Simulation summary

ordered Si0.5Ge0.25Sn0.25 in P3m1, at 1.5 GPa
functional: r²SCAN
average volume per atom: 23.6 Å³/atom

CaScCuTe3 in Cmcm
functional: PET-OMAD-S (machine-learned potential)
average volume per atom: 25.4 Å³/atom

B8 BaO
functional: rigid-ion Morse (force field)
average volume per atom: 20.9 Å³/atom

CuAl4GaO8 in R3m
functional: HSE06
average volume per atom: 9.4 Å³/atom

CaCu2In in Fm-3m
functional: r²SCAN
average volume per atom: 18.4 Å³/atom

YSbO4 in P21/c
functional: PBEsol
average volume per atom: 13.0 Å³/atom

CuSbS in Pmn21
functional: PET-OMat-S (machine-learned potential)
average volume per atom: 19.9 Å³/atom

Sn6S5Te in C2/m
functional: SevenNet-0 (machine-learned potential)
average volume per atom: 26.7 Å³/atom

Ta2WN3 in Amm2
functional: SevenNet-0 (machine-learned potential)
average volume per atom: 10.8 Å³/atom

Au2SnSb in R-3m, (11-20) biaxial strain, ε = -1.5%
functional: HSE12s
average volume per atom: 22.9 Å³/atom

ordered BaZn2Al0.5Ga0.5In in Amm2
functional: HSE06
average volume per atom: 24.5 Å³/atom

Ge2SiC in Pmm2, +3% biaxial strain in the (001) plane
functional: PET-MAD-S 1.6 (machine-learned potential)
remark: doubtful: it relaxed to a cell whose proportions differ from the given one's by over 8%
average volume per atom: 16.5 Å³/atom

LiFeF4 in I-4
functional: r²SCAN
average volume per atom: 24.7 Å³/atom

Ta5Pt in P2/m
functional: PBEsol
average volume per atom: 17.1 Å³/atom

SrTiNb2O8 in C2/m
functional: HSE06
average volume per atom: 15.9 Å³/atom

ordered ZnSn0.5Si0.5Sb1.5P0.5 in P1
functional: r²SCAN
average volume per atom: 27.0 Å³/atom